{"formula": "orthorhombic LaPd4Al intermetallic", "sg": "Cmmm, No. 65", "case": "Ba atom occupying a La lattice site, 1/6 substitution", "xc": "r²SCAN", "DOS within ~0.4 eV of EF [states/eV per atom]": 0.321}
{"formula": "Sc3C2", "sg": "P-3m1", "case": "S substituting for C, 1 in 14", "xc": "PBEsol", "DOS within ~0.4 eV of EF [states/eV per atom]": 0.492}
{"formula": "hcp Ag", "sg": "P6_3/mmc, No. 194", "case": "Li at a substitutional site, 6.25% Li-doped", "xc": "r2SCAN+SOC", "DOS within ~0.4 eV of EF [states/eV per atom]": 0.277}
{"formula": "hexagonal Bi3O7Si", "sg": "P6_3, No. 173", "xc": "HSE06", "DOS within ~0.4 eV of EF [states/eV per atom]": 0.324}
{"formula": "orthorhombic PtSi", "sg": "Pnma, No. 62", "case": "Mg atom occupying a Si lattice site, 1/16 substitution", "xc": "r²SCAN", "DOS within ~0.4 eV of EF [states/eV per atom]": 0.213}
{"formula": "cubic Li2PtAl intermetallic", "sg": "F-43m, No. 216", "case": "neutral Li-on-Pt antisite, supercell of 64 atoms", "xc": "r²SCAN", "DOS within ~0.4 eV of EF [states/eV per atom]": 0.329}
{"formula": "hexagonal Cu3Sn intermetallic", "sg": "P6_3/mmc, No. 194", "case": "Ge atom occupying a Cu lattice site, 1/18 substitution", "xc": "LDA", "DOS within ~0.4 eV of EF [states/eV per atom]": 0.268}
{"formula": "LaCo3CuC", "sg": "P6/mmm", "xc": "PBEsol", "DOS within ~0.4 eV of EF [states/eV per atom]": 0.885}
{"formula": "hexagonal BiC2GeTi4", "sg": "P-6m2, No. 187", "case": "neutral Bi-on-Ti antisite (site 2 of 2), supercell of 32 atoms", "xc": "vdW-DF3-opt2", "DOS within ~0.4 eV of EF [states/eV per atom]": 0.599}
{"formula": "tetragonal P2SbSr4", "sg": "I-42d, No. 122", "case": "neutral Sb-on-P antisite, supercell of 28 atoms", "xc": "r2SCAN+D3(BJ)-ATM", "DOS within ~0.4 eV of EF [states/eV per atom]": 0.711}
{"formula": "orthorhombic calcium iridium nickel antimonide Ca2IrNi4Sb3", "sg": "C222, No. 21", "case": "Cu atom occupying a Ni lattice site (site 3 of 3), 1/12 substitution", "xc": "r²SCAN", "DOS within ~0.4 eV of EF [states/eV per atom]": 0.762}
{"formula": "tetragonal CrPd9Cu2 intermetallic", "sg": "P4/mmm, No. 123", "case": "neutral vacant Pd site (site 3 of 4), supercell of 48 atoms", "xc": "PBEsol", "remark": "not the ground state", "DOS within ~0.4 eV of EF [states/eV per atom]": 1.130, "DOS spin polarization near EF [%]": 21.81, "net μ_spin per cell [Bohr magnetons]": 11.01, "largest atomic spin magnetic moment [Bohr magnetons]": 2.736}
{"formula": "trigonal Ba2O6RuSb2Sr", "sg": "P-3m1, No. 164", "xc": "SCAN", "DOS within ~0.4 eV of EF [states/eV per atom]": 0.282}
{"formula": "tetragonal hafnium silicide Hf3Si2", "sg": "P4/mbm, No. 127", "case": "Bi atom occupying a Si lattice site, 1/12 substitution", "xc": "optB86b-vdW", "DOS within ~0.4 eV of EF [states/eV per atom]": 0.645}
{"formula": "monoclinic rhodium silver telluride RhAgTe4", "sg": "P2/m, No. 10", "xc": "HISS", "DOS within ~0.4 eV of EF [states/eV per atom]": 0.238}
{"formula": "orthorhombic Mg3Zr2Ga3 intermetallic", "sg": "Pmmm, No. 47", "case": "Cd atom occupying a Mg lattice site (site 1 of 3), 1/12 substitution", "xc": "r²SCAN", "DOS within ~0.4 eV of EF [states/eV per atom]": 0.324}
{"formula": "rhombohedral MoS3SeTi", "sg": "R3m, No. 160", "case": "neutral vacant Mo site, supercell of 24 atoms", "xc": "LDA", "DOS within ~0.4 eV of EF [states/eV per atom]": 0.516}
{"formula": "orthorhombic Ti3Nb2Ru6Al intermetallic", "sg": "Pmm2, No. 25", "xc": "HSE06", "remark": "doubtful: the average over energy may be far from the value at the Fermi level itself, and can even change the other way", "DOS within ~0.4 eV of EF [states/eV per atom]": 0.252}
{"formula": "Hf2CuAs4", "sg": "P-4m2", "xc": "optPBE-vdW", "DOS within ~0.4 eV of EF [states/eV per atom]": 0.232}
{"formula": "monoclinic hafnium zirconium nitride HfZr6N7", "sg": "C2/m, No. 12", "xc": "PBEsol", "DOS within ~0.4 eV of EF [states/eV per atom]": 0.306}
{"formula": "orthorhombic CaYZn4 intermetallic", "sg": "Immm, No. 71", "case": "neutral Y interstitial, supercell of 24 atoms", "xc": "r²SCAN", "DOS within ~0.4 eV of EF [states/eV per atom]": 0.575}
{"formula": "orthorhombic titanium molybdenum silicide Ti4MoSi3", "sg": "Cmmm, No. 65", "case": "neutral H interstitial, supercell of 32 atoms", "xc": "HSE06", "DOS within ~0.4 eV of EF [states/eV per atom]": 0.516}
{"formula": "trigonal Cu2GeSe3", "sg": "P31m, No. 157", "case": "Al atom occupying a Ge lattice site, 1/6 substitution", "xc": "HISS", "remark": "doubtful: the cell isn't fully relaxed", "DOS within ~0.4 eV of EF [states/eV per atom]": 0.145}
{"formula": "trigonal Al4N3P", "sg": "P3m1, No. 156", "case": "Se atom occupying a P lattice site, 1/4 substitution", "xc": "LDA", "DOS within ~0.4 eV of EF [states/eV per atom]": 0.111}
{"formula": "orthorhombic La2Pd4InAl3 intermetallic", "sg": "C222, No. 21", "case": "neutral vacant Al site (5-fold site), supercell of 30 atoms", "xc": "r2SCAN+SOC", "DOS within ~0.4 eV of EF [states/eV per atom]": 0.596}
{"formula": "USi3", "sg": "Pm-3m", "case": "Hf substituting for U, 25% Hf", "xc": "LDA+SOC", "DOS within ~0.4 eV of EF [states/eV per atom]": 0.699}
{"formula": "trigonal La6NiSn2 intermetallic", "sg": "P31m, No. 157", "case": "neutral vacant Sn site, supercell of 27 atoms", "xc": "LDA", "remark": "doubtful: the cells may differ in a second way, such as a distortion that only some of them made, so their differences needn't come from the stated change", "DOS within ~0.4 eV of EF [states/eV per atom]": 1.233}
{"formula": "orthorhombic chromium nickel boride Cr2NiB2", "sg": "Immm, No. 71", "xc": "PBEsol", "DOS within ~0.4 eV of EF [states/eV per atom]": 0.630}
{"formula": "tetragonal Y2PtCu4Ga3 intermetallic", "sg": "P-4m2, No. 115", "xc": "r²SCAN", "DOS within ~0.4 eV of EF [states/eV per atom]": 0.486}
{"formula": "rhombohedral Mn3Fe4 intermetallic", "sg": "R3m, No. 160", "xc": "r²SCAN", "remark": "not the ground state; doubtful: the cells may be in different spin or electronic states, so their differences needn't come from the stated change", "DOS within ~0.4 eV of EF [states/eV per atom]": 0.892}
{"formula": "monoclinic Hf2S7TeZr2", "sg": "Pm, No. 6", "case": "Ta atom occupying a Zr lattice site (next to 4 S and 2 Te), 1/4 substitution", "xc": "HSE06+D3(BJ)", "DOS within ~0.4 eV of EF [states/eV per atom]": 0.217}
{"formula": "monoclinic hafnium zirconium tantalum selenide HfZr2TaSe8", "sg": "C2/m, No. 12", "case": "neutral Zr interstitial, supercell of 24 atoms", "xc": "PBEsol", "DOS within ~0.4 eV of EF [states/eV per atom]": 0.399}